Simulation summary

HSE06 predicts that AgAlInLa [#216] (remark: doubtful: it includes the strain energy of another functional's geometry) has a formation energy from the elements of -0.35 eV atom⁻¹. HSE06 predicts that InMgNi₂ [#194] (remark: doubtful: it includes the strain energy of another functional's geometry) has a formation energy from the elements of -0.18 eV atom⁻¹. r2SCAN predicts that Li₅Zn₄ [#164] has a formation energy from the elements of -0.18 eV atom⁻¹. vdW-DF3-opt1 predicts that Ta2Nb2CN [P3m1] has a formation energy from the elements of -0.80 eV atom⁻¹. r²SCAN-L predicts that CuPSe [Pmn21] has a formation energy from the elements of -0.03 eV atom⁻¹. PBEsol gives AgPdY₂ [#225] a formation energy from the elements of -0.60 eV atom⁻¹. GAM gives In2Al2NSb3 [R3m] a formation energy from the elements of 0.49 eV atom⁻¹. PBEsol predicts that AgInSe₃Zr [#11] has a formation energy from the elements of -0.76 eV atom⁻¹. HSE06 predicts that AsCaISr [#160] has a formation energy from the elements of -1.61 eV atom⁻¹. MACE-MPA-0 (machine-learned potential) gives MgO [#136] a formation energy from the elements of -2.74 eV atom⁻¹. Experiment gives MgO (fcc, Fm-3m) a formation enthalpy of -143.84 kcal/mol (298 K). PBEsol gives Ti3Te [Pm-3n] a formation energy from the elements of -0.41 eV atom⁻¹. AM05 gives Ir₃Pt₃V₂ [#187] (remark: doubtful: it includes the strain energy of another functional's geometry) a formation energy from the elements of -0.44 eV atom⁻¹. r2SCAN predicts that MoAl2Cu [P4/mmm] has a formation energy from the elements of -0.13 eV atom⁻¹. HSE06 predicts that Al₅NP₄ [#160] has a formation energy from the elements of -0.66 eV atom⁻¹. HSE06 gives Ta2SiGe [Amm2] (remark: doubtful: it includes the strain energy of another functional's geometry) a formation energy from the elements of -0.26 eV atom⁻¹. PET-OMAD-S (machine-learned potential) predicts that Heusler InPd₂Y has a formation energy from the elements of -0.84 eV atom⁻¹. mBEEF gives Br₆CdCsGa [#149] a formation energy from the elements of -1.23 eV atom⁻¹. LDA predicts that GaNbO₄ [#12] (remark: doubtful: it includes the strain energy of another functional's geometry) has a formation energy from the elements of -2.72 eV atom⁻¹. r²SCAN+rVV10 predicts that Ca₅OSb₂Te [#123] has a formation energy from the elements of -1.87 eV atom⁻¹. HSE06 gives PSb₃Y₄ [#65] (remark: doubtful: it includes the strain energy of another functional's geometry) a formation energy from the elements of -1.47 eV atom⁻¹. r²SCAN+rVV10 predicts that Ni₆SnTa [#123] has a formation energy from the elements of -0.25 eV atom⁻¹. LDA predicts that Mg₂P₂Sr [#164] (remark: doubtful: it includes the strain energy of another functional's geometry) has a formation energy from the elements of -1.01 eV atom⁻¹. PET-OMat-S (machine-learned potential) predicts that C₄MoSiW₂ [#156] has a formation energy from the elements of 0.38 eV atom⁻¹. PBEsol predicts that Li3MgSc4Pt4 [P-1] has a formation energy from the elements of -0.83 eV atom⁻¹. r²SCAN+SOC gives AlCTi₂ [#166] a formation energy from the elements of -0.78 eV atom⁻¹. LDA predicts that C₃Nb₂Ta [#71] (remark: doubtful: it includes the strain energy of another functional's geometry) has a formation energy from the elements of -0.65 eV atom⁻¹. PET-OMAD-S (machine-learned potential) predicts that C₆Nb₅Ta [#174] has a formation energy from the elements of -0.17 eV atom⁻¹. SevenNet-l3i5 (machine-learned potential) gives AlB₈In₂Ta [#191] a formation energy from the elements of -0.01 eV atom⁻¹. PBEsol predicts that AcH₆Rh [#166] has a formation energy from the elements of -0.54 eV atom⁻¹. PET-OMat-S (machine-learned potential) predicts that Nb₂WZr [#123] has a formation energy from the elements of 0.05 eV atom⁻¹. r2SCAN predicts that CdYZn₄ [#191] has a formation energy from the elements of -0.28 eV atom⁻¹. r2SCAN gives B₂HfO₆Sr [#167] a formation energy from the elements of -3.20 eV atom⁻¹.